DFT results

Ca2Ag3SbO6 (C2/m) by HSE06 -> calculated VBM–CBM gap 2.6 eV
Pt2Ti4N3 (P-3m1), rich: N by PBEsol -> γ (most stable face and termination, N-rich limit) 1.28 J m⁻², WF of the most easily formed facet in its most stable termination at the nitrogen-rich chemical potential limit 4.54 eV
Rb2HgSe (Fm-3m) by HSE06 -> calculated Eg^dir 2.78 eV, calculated band gap in the presence of spin-orbit coupling 2.49 eV
Sr4AsI5 (P2/m) by vdW-DF-cx -> formation energy -1.6 eV/atom
KMnP3O9 (P-6c2) by r2SCAN+U -> E_f(V_O) at the surface 3.46 eV
Mg3IrO6 (Ia-3) by r2SCAN -> atomic volume 11 Å^3/atom
Ag3GeO4 (P-43n) by r2SCAN -> crystallographic density Dx 6.98 g/cm3, decomposition energy ΔEd (compound minus competing phases) 21 meV atom⁻¹, cohesive energy per atom 3.74 eV/atom, DOS at EF 0.34 per eV per atom
K15Ga15O28(NH2)F3 (P1) by HSE06 -> calculated VBM–CBM gap 4.3 eV